zinc-blende Ge0.5Si0.5 (No. 216), Ni-on-Ge substitution (Ni_Ge), ordered model, charge q = 0
functional: DFT (PBEsol)
remark: rough, as its electronic state depends on the k-points
distance from Ni to Si (the 4 nearest Si): 2.21 Å